First-principles data

Calculations on a C vacancy near the interface of nitridated SiO2 with the polar faces of 4H-SiC (5.8 Å into the 4H-SiC from interface 2, the C face, (000-1), of 4H-SiC against nitrided SiO2, at a site bonded to 4 Si) with HSE06 hybrid DFT (remark: one site in one model; shallow levels aren't counted) yield a stable charge with the Fermi level at the VBM of 4H-SiC of 2 e and a stable charge with the Fermi level at the CBM of 4H-SiC of -2 e.